compound	case	theory	remark	intensity-weighted ⟨ν̃_harm⟩ [cm-1]
clean AlAs(110)	band of the antisymmetric deformation of CH3 bonded to C (6 modes per cell) at the reacting site after the step AsH2C(CH3)3(g) → AsHC(CH3)3* + H* (at two bonded surface atoms (bare Al and bare As)), 1.4 nm² surface cell	DFT-PBEsol	the product may have lower forms	1410